* monoclinic C<sub>4</sub>H<sub>12</sub>Br<sub>4</sub>CuN<sub>2</sub> [C2/c, monoclinic], pressure: 12 GPa: rVV10 volume 9.0 Å³/atom
* orthorhombic TaNbNi<sub>2</sub>Si<sub>2</sub> [Pmn2<sub>1</sub>, orthorhombic], pressure: 12 GPa: r2SCAN distance from silicon to the furthest atom in its first coordination sphere 2.613 Å, relative change in volume ΔV/V<sub>0</sub> -4.618 %